Mo3TeS2Se3 [No. 8] | HISS+SOC (remark: doubtful: it includes the strain energy of another functional's geometry) | enthalpy of mixing ΔH_mix from the Cm end members MoSSe and MoTeSe: 1.58 meV per atom